Calculated properties

At the DD-RSH-CAM level, vanadium incorporated on the Zn sublattice in zincblende zinc monosulfide shows a d_NN(V–S) at q = +1 of 2.31 angstrom, an off-center distance of the V dopant, charge state +1 of 0.04 angstrom, a d_NN(V–S) at q = 0 of 2.39 angstrom and an off-center distance of the V dopant, charge state 0 of 0.12 angstrom.
At the r2SCAN+rVV10 level, vanadium (V, which isn't a vacancy) on Hf's site in 1T-HfS2 (P-3m1) (remark: this charge state isn't settled) shows a d_NN(V–S) at q = -2 of 2.50 angstrom and an off-center distance of the V dopant, charge state -2 of 0.00 angstrom.